Simulation summary

## Ba2YGaS5 [Cmc21]
r²SCAN and r²SCAN+rVV10 results
highest polar LO phonon frequency: 395 1/cm

## AlB2-type ScB2 [P6/mmm], at 300 K
r²SCAN results
cubic-to-harmonic force ratio in percent at classical thermal displacements: 13
percentage share of four-phonon interactions in the scattering of heat-conducting phonons: 2
off-diagonal contribution to lattice thermal conductivity in percent: 0.00

## BaCaMgAsP [Cmc21]
r²SCAN+rVV10 and r²SCAN results
square of the largest thickness-shear coupling factor k: 11.3 %
largest thin-film piezoelectric coefficient e31,f: 1.07 C m⁻²
maximum thin-film energy harvesting figure of merit: 7.0 GPa

## eta-carbide-type Ti4Cu2O, Cu 2p core level, reference: copper, in space group 225
r²SCAN results
electron binding energy with the Fermi level taken as zero: 933.42 eV
XPS chemical shift: 0.72 eV
initial-state contribution to the core-level shift: 1.23 eV
screening correction to the initial-state core-level shift: -0.51 eV

## PrCuSn [P63/mmc], positive charge carriers (holes)
r²SCAN + SOC results
remark: The undoped crystal's own electrons and holes change the coefficient by 10 μV/K or more up to 10²¹ per cm³ at 300 K, up to 10²¹ at 600 K and up to 10²¹ at 900 K, and the second set's often at heavier doping and lower temperature too. Those values, of which some even have their sign reversed, hang on the overlap, and on giving electrons and holes the same relaxation time. r2SCAN can close a real gap. In the DFT code and without spin-orbit coupling, HSE06 gives these bands no gap
S (900 K, doping 1e+18 cm⁻³): -21 uV/K
S (900 K, doping 1e+19 cm⁻³): -21 uV/K
S (900 K, doping 1e+20 cm⁻³): -20 uV/K
S (900 K, doping 1e+21 cm⁻³): -11 uV/K

## Lu7YO12 [I212121]
r²SCAN results
refractive index for light polarized along the a axis: 1.965
n (E ∥ b): 1.963
refractive index for polarisation parallel to the c-axis: 1.965

## RhTe6Br3 [R-3c], at 300 K
r²SCAN+rVV10 results
wavenumber below which modes carry 50% of the heat in a polycrystal with 100 nm grains: 41 1/cm
wavenumber below which modes carry 90% of the heat in a polycrystal with 100 nm grains: 111 1/cm

## palladium nitrate [P21/c], electrons in the conduction band
r²SCAN + SOC results
remark: The electrons are so heavy that they may hop rather than move in bands, which the calculation assumes
S (300 K, doping 1e+18 cm⁻³): -804 uV/K
S (300 K, doping 1e+19 cm⁻³): -606 uV/K
S (300 K, doping 1e+20 cm⁻³): -407 uV/K
S (300 K, doping 1e+21 cm⁻³): -205 uV/K